Simulation summary

Within r²SCAN+rVV10, CaHBO3 [P21, no. 4] is found to have a net magnetization of 0.0 μB per atom.
Within DFT (r2SCAN), CrIBr2 [C2/m] is found to have a r2SCAN saturation magnetization μ_0M_s of 0.30 T.
Within r²SCAN+rVV10, Cs4HgAs2 [R-3m, no. 166] is found to have a net magnetization of 0.0 μB per atom.
Mn3RhPt4 [Cmmm, no. 65] was studied in DFT (r2SCAN), where its ρ_calc equals 14.88 g/cc, its signed distance to the hull of all other phases (positive above) equals 22 meV per atom, its cohesive energy of the solid equals 5.32 eV per atom and its DOS at the Fermi level equals 0.59 per eV per atom.
ZnAl3TiN5 [P3m1, no. 156] was studied in hybrid DFT (HSE06), where its formation energy equals -1.3 eV per atom.
MgCoTe2 [I-42d, no. 122] was studied in r²SCAN+rVV10, where its computed bandgap energy equals 1.2 eV.
BaCo3O6 [Cmcm] was studied in DFT (r2SCAN), where its net magnetization equals 0.0 μB per atom.
inverse spinel NiFe2O4 [Imma, no. 74] (transition: Curie) was studied in r²SCAN+U fit to orders, Monte Carlo, where its Curie temperature TC by total-energy mapping equals 715 K. Measurements on NiFe2O4 (inverse spinel, Fd-3m) find a Curie temperature of 863 K (ferrimagnetic ordering temperature).